[SevenNet-l3i5 (machine-learned potential)] Au2GeO4Sr in I222: lowest Γ-point phonon frequency excluding acoustic modes (imaginary reported as negative) = 15.63 cm-1
[HSE06] stannite Cu2GeHgS4, biaxial ε∥ = -3%, (110) plane: calculated direct gap Eg,dir = 1.111 eV, E_strain = 15.40 meV per atom, average in-plane stress (σxx + σyy)/2 (tensile > 0) = -4.159 GPa; vs observed: unstrained Cu2GeHgS4 (high-temperature orthorhombic, Pmn21): band gap 1.6 eV